crystal	space group	system	method	remark	result
GeAsSe	-	sheet	DFT-PBE	-	calculated widest gap near the Fermi level 1.772 eV; calculated gap between filled and empty levels 1.772 eV
TaSiC2	P-4m2, no. 115	P_C, on 1 of 16 sublattice sites	DFT-PBEsol	doubtful: it includes the strain energy of another functional's geometry	substitution energy -0.3 eV
(100)-oriented SnTiSr2O6 surface	P4/mbm, no. 127	11.3 Å thick layer	DFT (r2SCAN)	-	mean distance to the nearest neighbour 2.037 Å; distance between the film's outermost nuclei 10.71 Å; shortest distance between two atoms 1.761 Å
Na2Zn2S3	P21/c	(010) surface, 7.1 Å film	SCAN	doubtful: it includes the strain energy of another functional's geometry	surface energy 0.4 J/m²
TaNbO5	P2/m	-	hybrid DFT (HSE06)	-	calculated band gap 4.1 eV
TiPBr	P3m1, no. 156	Ge_P, on 1 of 9 sublattice sites	r2SCAN+D3(BJ)	-	calculated widest gap near the Fermi level 0.714 eV; calculated gap between filled and empty levels 0.000 eV
ZrHf3Se8	-	two-dimensional structure	DFT-PBE	-	hole mass (harmonic mean over directions) 0.180 m_e
iron (Fe)	-	(001) slab, approx. thickness 13 Å, Ta instead of the outermost Fe	WC	-	net moment 1.7 μB per atom
yttrium niobate (YNbO4)	P21, no. 4	(100) surface, 5.1 Å thick layer	SevenNet-0 (machine-learned potential)	-	surface energy 0.8 J/m²
vanadium diantimonide (VSb2)	I4/mcm, no. 140	(101) surface, 10.5 Å thick layer	DFT (r2SCAN)	doubtful: it includes the strain energy of another functional's geometry	surface energy 0.7 J/m²
B6P4SbAs	C222, no. 21	-	DFT-PBEsol	-	density 4.156 g/cm³; mean distance to the nearest neighbour 2.001 Å; lattice constant a 4.677 Å; lattice constant b 14.08 Å; lattice constant c 4.677 Å; mean distance from As to its 4 nearest neighbours 2.054 Å
Sn2Si4CGe5	P1	neutral Ge vacancy (site 2 of 5), 24-atom cell, from the pure elements	PET-OMAD-S (machine-learned potential)	-	defect formation energy 1.3 eV